Calculated properties

Q: What does r²SCAN+rVV10 give for In2VAsSe6 [P-1] (remark: the magnetic order is undecided)?
A: The maximum magnetic moment on an individual atom is 1.90 μ_B, the magnetization is 0.10 T, the magnitude of the spin polarization at the Fermi level is 100 % and the energy of the lowest non-ferromagnetic order relative to the ferromagnetic state is 0.0 meV per magnetic atom.

Task: estimate the r²SCAN+rVV10 result for V2OS3 [C2/m].
Answer: ρ 3.35 g cm⁻³, E_compound − E_competing phases 98 meV atom⁻¹, E_coh 5.03 eV atom⁻¹ and electronic DOS g(EF) 0.18 per eV per atom

Q: What does r²SCAN+rVV10 give for PrTm4OsTe4 [Cm]?
A: The E_f is -1.25 eV atom⁻¹.

Q: What does r²SCAN give for Ir2PdGe [P4/mmm]?
A: The average volume per atom is 14.3 A^3/atom.